First-principles data

| Compound | System | Theory | Remark | Segregation energy from a substitutional site in bulk NiAl (negative if bound) [eV] |
|---|---|---|---|---|
| Sn substituting for Al at the Σ3 (111)[1-10] symmetric tilt grain boundary in CsCl-type NiAl | substituting on the most open Al site, one solute atom per 0.57 nm² | r²SCAN | not checked against measurements | -0.90 |